First-principles data

BLYP+D3 gives AlPS4 (aluminum thiophosphate) (space group C2/m) a computed Eg^dir of 2.295 eV.